Simulation summary

crystal, system, method, "calculated direct gap Eg,dir [eV]"
WMoS4, "sheet, +3.2% uniaxial strain along a shortest lattice vector, other dimensions held", GFN1-xTB (tight binding), 1.531